Simulation summary

Within PBEsol + transition-state theory with r2SCAN vibrations, Al3Nb (niobium trialuminide) in I4/mmm (stoichiometric, D0_22 structure) (remark: the same calculation in r2SCAN missed its lab check on diffusion in compounds; leaves out a mechanism that could be faster; a lower path may exist) is found to have an in-plane (basal) diffusion activation energy Q of Al at 300 °C (net atomic transport, not tracer) of 2.88 eV, a common logarithm of the basal-plane net-transport diffusivity (not the tracer value) of aluminum in cm²/s at 100 °C of -39.9, a common logarithm of the basal-plane net-transport diffusivity (not the tracer value) of aluminum in cm²/s at 300 °C of -26.3 and a common logarithm of the basal-plane net-transport diffusivity (not the tracer value) of aluminum in cm²/s at 400 °C of -22.6. Al3Ru2 in I4/mmm (0.2 atomic percent excess ruthenium) was studied in RPBE + transition-state theory with r2SCAN vibrations (remark: the same calculation in r2SCAN missed its lab check on diffusion in compounds; uses lower magnetic states in which it wasn't relaxed; a lower path may exist), where its in-plane (basal) diffusion activation energy Q of Al at 300 °C (net atomic transport, not tracer) equals 1.71 eV, its common logarithm of the basal-plane net-transport diffusivity (not the tracer value) of aluminum in cm²/s at 100 °C equals -27.0, its common logarithm of the basal-plane net-transport diffusivity (not the tracer value) of aluminum in cm²/s at 300 °C equals -18.9 and its common logarithm of the basal-plane net-transport diffusivity (not the tracer value) of aluminum in cm²/s at 400 °C equals -16.7. LaAl2 in Fd-3m (0.2 atomic percent excess lanthanum) was studied in PBEsol + transition-state theory with r2SCAN vibrations (remark: the same calculation in r2SCAN missed its lab check on diffusion in compounds; a lower path may exist), where its activation energy for net-transport (not tracer) diffusion of Al at 300 °C equals 1.69 eV, its log10 D_Al (cm²/s) at 100 °C, net transport, not tracer equals -25.8, its log10 D_Al (cm²/s) at 300 °C, net transport, not tracer equals -17.8 and its log10 D_Al (cm²/s) at 400 °C, net transport, not tracer equals -15.6. Al3Ni2 in P-3m1 (0.2 atomic percent excess nickel) was studied in RPBE + transition-state theory with r2SCAN vibrations (remark: the same calculation in r2SCAN missed its lab check on diffusion in compounds; leaves out a mechanism that could be faster; a lower path may exist), where its activation energy for net-transport (non-tracer) diffusion of Al along the c axis at 300 °C equals 3.15 eV, its log10 of the mass-transport (non-tracer) diffusion coefficient of Al along the c axis in cm²/s at 100 °C equals -44.4, its log10 of the mass-transport (non-tracer) diffusion coefficient of Al along the c axis in cm²/s at 300 °C equals -29.6 and its log10 of the mass-transport (non-tracer) diffusion coefficient of Al along the c axis in cm²/s at 400 °C equals -25.5. ScAl2 in Fd-3m (0.2 atomic percent excess scandium) was studied in RPBE + transition-state theory with r2SCAN vibrations (remark: the same calculation in r2SCAN missed its lab check on diffusion in compounds; a lower path may exist), where its activation energy for net-transport (not tracer) diffusion of Al at 300 °C equals 1.42 eV, its log10 D_Al (cm²/s) at 100 °C, net transport, not tracer equals -21.6, its log10 D_Al (cm²/s) at 300 °C, net transport, not tracer equals -14.9 and its log10 D_Al (cm²/s) at 400 °C, net transport, not tracer equals -13.0. RuAl (ruthenium aluminide) in Pm-3m (stoichiometric compound) was studied in RPBE + transition-state theory with r2SCAN vibrations (remark: the same calculation in r2SCAN missed its lab check on diffusion in compounds; uses lower magnetic states in which it wasn't relaxed; a lower path may exist), where its activation energy for net-transport (not tracer) diffusion of Al at 300 °C equals 4.51 eV, its log10 D_Al (cm²/s) at 100 °C, net transport, not tracer equals -61.2, its log10 D_Al (cm²/s) at 300 °C, net transport, not tracer equals -40.0 and its log10 D_Al (cm²/s) at 400 °C, net transport, not tracer equals -34.1. Within PBEsol + transition-state theory with r2SCAN vibrations, Re2Al in I4/mmm (0.2 at.% excess Re) (remark: the same calculation in r2SCAN missed its lab check on diffusion in compounds; a lower path may exist) is found to have an activation energy for net-transport (non-tracer) diffusion of Al along the c axis at 300 °C of 6.42 eV, a log10 of the mass-transport (non-tracer) diffusion coefficient of Al along the c axis in cm²/s at 100 °C of -87.5, a log10 of the mass-transport (non-tracer) diffusion coefficient of Al along the c axis in cm²/s at 300 °C of -57.2 and a log10 of the mass-transport (non-tracer) diffusion coefficient of Al along the c axis in cm²/s at 400 °C of -48.8. Os2Al3 in I4/mmm (stoichiometric crystal) was studied in PBEsol + transition-state theory with r2SCAN vibrations (remark: the same calculation in r2SCAN missed its lab check on diffusion in compounds; uses lower magnetic states in which it wasn't relaxed; a lower path may exist), where its in-plane (basal) diffusion activation energy Q of Al at 300 °C (net atomic transport, not tracer) equals 3.26 eV, its common logarithm of the basal-plane net-transport diffusivity (not the tracer value) of aluminum in cm²/s at 100 °C equals -45.4, its common logarithm of the basal-plane net-transport diffusivity (not the tracer value) of aluminum in cm²/s at 300 °C equals -30.0 and its common logarithm of the basal-plane net-transport diffusivity (not the tracer value) of aluminum in cm²/s at 400 °C equals -25.7. LuAl3 in Pm-3m (0.2 atomic percent excess aluminum) was studied in PBEsol + transition-state theory with r2SCAN vibrations (remark: the same calculation in r2SCAN missed its lab check on diffusion in compounds; a lower path may exist), where its activation energy for net-transport (not tracer) diffusion of Al at 300 °C equals 1.80 eV, its log10 D_Al (cm²/s) at 100 °C, net transport, not tracer equals -25.5, its log10 D_Al (cm²/s) at 300 °C, net transport, not tracer equals -16.9 and its log10 D_Al (cm²/s) at 400 °C, net transport, not tracer equals -14.6. Within PBEsol + transition-state theory with r2SCAN vibrations, AlHf in Cmcm (0.2 atomic percent excess aluminum) (remark: the same calculation in r2SCAN missed its lab check on diffusion in compounds; a lower path may exist) is found to have an activation energy for net-transport (non-tracer) diffusion of Al along the c axis at 300 °C of 3.69 eV, a log10 of the mass-transport (non-tracer) diffusion coefficient of Al along the c axis in cm²/s at 100 °C of -49.3, a log10 of the mass-transport (non-tracer) diffusion coefficient of Al along the c axis in cm²/s at 300 °C of -31.9 and a log10 of the mass-transport (non-tracer) diffusion coefficient of Al along the c axis in cm²/s at 400 °C of -27.1. Within RPBE + transition-state theory with r2SCAN vibrations, NiAl (nickel monoaluminide) in Pm-3m (0.2 atomic percent excess aluminum) (remark: the same calculation in r2SCAN missed its lab check on diffusion in compounds; a lower path may exist) is found to have an activation energy for net-transport (not tracer) diffusion of Al at 300 °C of 2.94 eV, a log10 D_Al (cm²/s) at 100 °C, net transport, not tracer of -41.1, a log10 D_Al (cm²/s) at 300 °C, net transport, not tracer of -27.2 and a log10 D_Al (cm²/s) at 400 °C, net transport, not tracer of -23.4. Within RPBE + transition-state theory with r2SCAN vibrations, AlCu3 in Pmmn (Al-rich by 0.2 at.%, lattice parameter a smaller than b) (remark: the same calculation in r2SCAN missed its lab check on diffusion in compounds; leaves out a mechanism that could be faster; a lower path may exist) is found to have an Arrhenius activation energy of the a-axis net-transport diffusion coefficient (not the tracer one) of Al at 300 °C of 1.56 eV, a lg D of Al parallel to a at 100 °C, mass-transport diffusivity rather than tracer diffusivity, D in cm² s⁻¹ of -24.4, a lg D of Al parallel to a at 300 °C, mass-transport diffusivity rather than tracer diffusivity, D in cm² s⁻¹ of -17.4 and a lg D of Al parallel to a at 400 °C, mass-transport diffusivity rather than tracer diffusivity, D in cm² s⁻¹ of -15.3.